First-principles data

Within PBE, the Ge₅Si₂C(11-20) surface in P3m1, no. 156 (9.4 Å thick layer) is found to have an electron affinity of 4.3 eV.

The (100) surface of HInO2 in Pmn21 (10.0 Å film) was studied in PBE+D4, where its electron affinity equals 5.0 eV.

Within HSE03, the YScInN₃(010) surface in Imm2, no. 44 (7.0 Å thick layer) is found to have an electron affinity of 2.2 eV.

the alpha-CsCl(110) surface (5.8 Å thick layer) was studied in PBEsol, where its electron affinity equals 1.0 eV.

Within PBEsol, a (0001) slab of Al₂O₃ (around 9 angstroms thick, outermost aluminum swapped out for scandium) is found to have an electron affinity of 1.0 eV.

Within HSE06@PBE, a (0001) slab of SiO₂ (≈7-Å-thick layer) is found to have an electron affinity of 4.4 eV.

the PbSnSe₂(100) surface in P4/nmm, no. 129 (4.3 Å thick layer) was studied in LDA, where its electron affinity equals 3.8 eV.

The (110) surface of ZrPtGe in F-43m (10.8 Å film) was studied in PBEsol, where its electron affinity equals 3.9 eV.

Within PBE+D3(BJ), the (0001) surface of Bi2O3 in R-3c (4.6 Å film) is found to have an electron affinity of 2.6 eV.

Within HSE06@PBE, the beta-Ge₃N₄(0001) surface (7.7 Å thick layer) is found to have an electron affinity of 4.7 eV.

the Ga₃Al₂P₅(11-20) surface in R3m, no. 160 (3.9 Å thick layer) was studied in optB88-vdW, where its electron affinity equals 3.7 eV.

Within PBE+rVV10L, a two-dimensional crystal of SnPtSe₄ in C2/m, no. 12 (1 ML) is found to have an electron affinity of 4.7 eV.

the RbInBr₄(010) surface in P2₁/c, no. 14 (3.6 Å thick layer) was studied in r2SCAN, where its electron affinity equals 3.8 eV.

Within WC, the (11-20) surface of La2YLuO6 in P3m1 (5.7 Å film) is found to have an electron affinity of 0.7 eV.

Within HSE06@PBE, a two-dimensional crystal of Mo₂Te₃S in Cm, no. 8 (1 ML) (remark: doubtful) is found to have an electron affinity of 3.3 eV.

the beta-Sn₃N₄(0001) surface (6.9 Å thick layer) was studied in LDA (remark: doubtful: the cells may differ in a second way, such as a distortion that only some of them made, so their differences needn't come from the stated change), where its electron affinity equals 5.2 eV.

Within PBE+D3, the InGaAl₂Sb₄(010) surface in Cm, no. 8 (4.4 Å thick layer) is found to have an electron affinity of 3.5 eV.

Within HSE06@PBE, the MgZn₄S₅(100) surface in Imm2, no. 44 (5.7 Å thick layer) is found to have an electron affinity of 3.1 eV.

Within HSE06@PBE, a two-dimensional crystal of 6H-PbI₂ in P3m1, no. 156 (2-layer slab) is found to have an electron affinity of 3.6 eV.

the Ge₅Si(100) surface in I-4m2, no. 119 (slab thickness 4.0 Å, H-passivated) was studied in PBE, where its electron affinity equals 3.1 eV.

Within HSEsol, a two-dimensional crystal of InSbSeSTe (remark: doubtful) is found to have an electron affinity of 5.1 eV.

Within PBE, the (11-20) surface of MnZnOTe in P3m1 (7.8 Å film) is found to have an electron affinity of 4.0 eV.

Within PBEsol+D3, the hexagonal GeO₂(0001) surface (9.4 Å thick layer) is found to have an electron affinity of 5.4 eV.

the NaCl-type BaSe(001) surface (16.4 Å thick layer) was studied in TPSS, where its electron affinity equals 2.3 eV. In experiments on BaSe (cubic, Fm-3m), the electron affinity is 0.95 eV (298 K).